Calculated properties

LaFeAl2O6 [Fm-3m, cubic]
functional: GGA-PBE
remark: not the ground state
magnetic moment: 0.5 μB per atom

Zn5S4Se [Imm2, orthorhombic]
functional: GGA-PBEsol
formation energy: -0.8 eV per atom

Nb2CN [P4/mmm, tetragonal]
functional: GGA-PBE
density: 7.981 g/cm³
mean distance to the nearest neighbour: 2.225 Å
lattice constant a: 3.146 Å
lattice constant c: 4.453 Å
mean distance from the Nb site to its 6 nearest neighbours: 2.225 Å

Sr2TiSnO6 [I4/m]
functional: GGA-PBEsol
formation energy: -2.8 eV per atom

La2FeAlO6 [P4/mmm], at 10 GPa
functional: CHGNet 0.3.0 (machine-learned potential)
volume: 11 Å³ per atom

InSe [P6_3/mmc, hexagonal]
functional: GGA-PBEsol
density of states within about 0.2 eV of the Fermi level: 0.341 states/eV per atom

AlSbO4 [P3221]
functional: PBE0@PBE
calculated band gap: 5.3 eV

AgCuCr2O4 [C2/m, monoclinic], [100], [010] shear strain component = +4.5%
functional: PBE+rVV10L+U
largest spin moment on one atom: 2.918 μB

CsYTi2O6 [P4/mmm, tetragonal], at 10 gigapascals
functional: DFT-LDA
calculated smallest direct gap: 1.665 eV

PbTi2SnO6 [P4/mmm, tetragonal], at 3 gigapascals
functional: HSE
calculated smallest direct gap: 2.260 eV

MgGeNP [P3m1, trigonal]
functional: LAK
calculated band gap: 2.0 eV

TaSbSe5 [I4mm]
functional: MACE-MPA-0 (machine-learned potential)
volume: 47 Å³ per atom

KNaTiO3 [C2/c, monoclinic], ε = +3% along [010], all other strain components zero
functional: GGA-PBEsol
mean distance to the nearest neighbour: 2.079 Å
shortest distance from Na to its first shell of neighbours: 2.326 Å
longest distance from Na to its first shell of neighbours: 2.386 Å

hP12-WB2 [P63/mmc]
functional: GGA-PBEsol
lattice constant a: 3.003 Å
lattice constant c: 13.94 Å
density: 12.54 g/cm³
mean distance to the nearest neighbour: 1.933 Å
observed: a = 2.985, c = 13.878 Å (W2B5 type, arc-melted, X-ray powder diffraction); WB2 (hexagonal): density = 12.75 g/cm³

WMo3O12, two-dimensional structure, in-plane uniaxial ε = +2%, ⊥ shortest lattice translation
functional: r²SCAN
calculated band gap: 0.3 eV

PbSnO2 [R3m, rhombohedral], +3% equibiaxial strain in (0001)
functional: DFT-LDA
energy relative to the unstrained cell: 10.88 meV/atom
mean in-plane stress, positive in tension: 3.051 GPa

MoSeTe, two-dimensional structure, +0.75% equibiaxial in-plane strain
functional: AM05
remark: doubtful
ionization energy: 4.9 eV

rock-salt MnTe [Fm-3m]
functional: LDA (VWN)
remark: not the ground state
magnetic moment: 2.2 μB per atom

Si [I-43m, cubic], ε = +3.6% along [001], all other strain components zero
functional: DFT-LDA
energy relative to the unstrained cell: 13.10 meV/atom
uniaxial stress, positive in tension: 5.326 GPa

Sr3SnTi2O9 [Cmmm, orthorhombic]
functional: MACE-MPA-0 (machine-learned potential)
volume: 13 Å³ per atom

Pb3ZrTi2O9 [Pm, monoclinic]
functional: PBE+U
electron effective mass: 0.35 electron masses

SnWO5 [Cm], +1.5% biaxial strain in the (001) plane, other dimensions held
functional: GGA-PBEsol
remark: doubtful
hole mass (harmonic mean over directions): 5.997 m_e

HfZrTi2O8 [Pmm2, orthorhombic], at 7.5 gigapascals
functional: GGA-PBEsol
lattice constant a: 3.429 Å
lattice constant b: 3.458 Å
lattice constant c: 10.06 Å
density: 6.869 g/cm³
mean distance to the nearest neighbour: 1.975 Å

Sr2ZrNbO6 [P4/mmm, tetragonal], at 4.5 gigapascals
functional: GGA-PBE
volume: 14 Å³ per atom